With MACE-MPA-0+D3(BJ) (machine-learned potential), we obtain for AlGa₃O₆ (No. 6) an energy of mixing from Al2O3 and Ga2O3 in the R3m structure of 42.81 meV/atom.